Computed values

When beta-quartz GeO2 [P6222, hexagonal] is calculated with DFT (LDA) (remark: doubtful: it includes the strain energy of another functional's geometry), the enthalpy of formation is -1.83 eV atom⁻¹. As measured, GeO2 (quartz type, P3121) has a formation enthalpy of -131.7 kcal/mol. We ran SevenNet-0 (machine-learned potential) on Ir3La [R-3m, rhombohedral] (under an applied pressure of 12 GPa) and found that its cell volume per atom is 17.8 Å3/atom.